DFT results

CsZnAs in P63/mmc (temperature: 300, carriers: electrons, doping: 19) was studied in strained cells' stresses (r2SCAN+rVV10), where its longitudinal modulus, as AMSET was given it equals 68 GPa. Tl2AgSbSe4 in C2/c was studied in r2SCAN+rVV10, where its bulk modulus equals 55 GPa. monoclinic CsSc(SH)$_4$ in No. 12 was studied in r2SCAN+rVV10, where its density equals 2.65 g/cm³, its energy above competing phases equals 51 meV/atom and its cohesive energy equals 3.54 eV/atom. Within GW (G0W0 from r2SCAN), orthorhombic SrCa$_2$AsN in No. 62 (start: r²SCAN) is found to have a calculated band gap of 1.72 eV. Within r2SCAN meta-GGA, orthorhombic Ba$_2$TaO$_3$N in No. 36 (ISPIN = 1) is found to have a calculated band gap of 1.60 eV. Within r2SCAN+U, monoclinic silver manganese oxide (Ag$_2$Mn$_3$O$_8$) in No. 12 is found to have a largest atomic moment of 2.71 μB, a magnetisation of 0.56 T, a size of the spin polarisation at Fermi level of 100 % and a lead of parallel spins over the best other order of 44 meV per magnetic atom. cubic RhPd$_6$Pt intermetallic in No. 225 was studied in DFT (PBE), where its volume equals 15.2 Å³ per atom. Within r2SCAN meta-GGA, monoclinic strontium zirconium tin sulfide (SrZr$_2$SnS$_6$) in No. 11 is found to have a net magnetic moment of 0.00 μB per atom. hexagonal ThAuIn intermetallic in No. 186 was studied in DFT (PBE), where its formation energy equals -0.59 eV per atom. Within r2SCAN meta-GGA, monoclinic hafnium oxide phosphate (Hf$_2$O(PO$_4$)$_2$) in No. 12 is found to have a net magnetic moment of 0.00 μB per atom. NaAgIn2S4 in R-3m was studied in r2SCAN+rVV10, where its net magnetic moment equals 0.00 μB per atom. wurtzite magnesium oxide was studied in r2SCAN meta-GGA, where its formation energy equals -2.86 eV per atom. As measured, MgO (NaCl type, Fm-3m) has a formation enthalpy of -601.7 kJ/mol (298 K). Within r2SCAN+U+rVV10, orthorhombic manganese aluminum fluoride (MnAlF$_5$) in No. 63 is found to have a largest atomic moment of 4.18 μB, a magnetisation of 0.00 T and a lead of parallel spins over the best other order of -2 meV per magnetic atom. When MnAlF5 (phase not stated) is measured, the ordered moment is 4.05 μB (for Mn, 1.2 K). Within r2SCAN+D4, monoclinic HgSi$_2$F$_6$ in No. 14 is found to have a lattice energy of 101.2 kJ/mol. Within r2SCAN meta-GGA, Sc₃MnC₄ in Immm (no spin) is found to have a calculated band gap of 0.00 eV. Within DFT (PBE), cubic Laves phase CaRh$_2$ is found to have a formation energy of -0.40 eV per atom.